Simulation summary

With DFT-PBEsol, we obtain for LiBaGaSb2 (space group I-4m2) a bulk modulus K of 40 GPa.
With SevenNet-0 (machine-learned potential), we obtain for Zr3TeSe2 (space group R32) a bulk modulus K of 106 GPa.
With MACE-MPA-0 (machine-learned potential), we obtain for Mg3VRh4 (space group P4/mmm) a bulk modulus K of 135 GPa.
With DFT-PBEsol, we obtain for MnIrGa (space group I4mm) (remark: not the ground state) a bulk modulus K of 232 GPa.
With PET-MAD-S 1.6 (machine-learned potential), we obtain for KC2S2 (space group I4/mmm) a bulk modulus K of 13 GPa.
Calculations on Hf2NbSe2Te4 (space group P3m1) with HSE06+D3(BJ) yield a bulk modulus K of 43 GPa.
Calculations on V3PdCu (space group I4mm) with PET-OMat-S (machine-learned potential) yield a bulk modulus K of 176 GPa.
With SevenNet-l3i5 (machine-learned potential), we obtain for Hf2WN (space group Immm) a bulk modulus K of 171 GPa.
Calculations on TiRu2IrAl2 (space group Cmmm) with DFT-PBEsol yield a bulk modulus K of 235 GPa.
Calculations on Ba3Ga2O6 (space group I4/mmm) with SevenNet-0 (machine-learned potential) yield a bulk modulus K of 98 GPa.
Calculations on ZnInAsSe (space group R3m) with PET-OMat-S (machine-learned potential) yield a bulk modulus K of 50 GPa.
With HSE12, we obtain for ZnInAlSeTe3 (space group P1) a bulk modulus K of 32 GPa.
Calculations on HfPtZn2 (space group F-43m) with DFT-HSE06 yield a bulk modulus K of 148 GPa.
Calculations on Ca2Zn3CdGa2Al2 (space group C2) with PET-OMat-S (machine-learned potential) yield a bulk modulus K of 53 GPa.
With DFT-PBEsol, we obtain for Hf2RuRh (space group P4/mmm) a bulk modulus K of 203 GPa.
With MACE-MPA-0 (machine-learned potential), we obtain for RbKAuAs (space group P2_1/m) a bulk modulus K of 19 GPa.
With DFT-PBEsol, we obtain for ZrMo3C4 (space group I4/mmm) a bulk modulus K of 324 GPa.
With PET-OMAD-S (machine-learned potential), we obtain for InGa2Sb3 (space group Cmc2_1) a bulk modulus K of 45 GPa.
With DFT-PBEsol, we obtain for SrZnPtO4 (space group P2/m) a bulk modulus K of 111 GPa.
With SevenNet-l3i5 (machine-learned potential), we obtain for Hf4ZrCu (space group P4/mmm) a bulk modulus K of 97 GPa.
With MACE-MPA-0 (machine-learned potential), we obtain for Li3Nb3FeOs2Sn3 (space group Imm2) a bulk modulus K of 177 GPa.
With DFT-PBEsol, we obtain for Nb3CN2 (space group Amm2) a bulk modulus K of 292 GPa.
With DFT-PBEsol, we obtain for LuCoH6 (space group R-3m) a bulk modulus K of 95 GPa.
Calculations on Sn7S2Se2Te3 (space group C2/m) with PET-OMAD-S (machine-learned potential) yield a bulk modulus K of 47 GPa.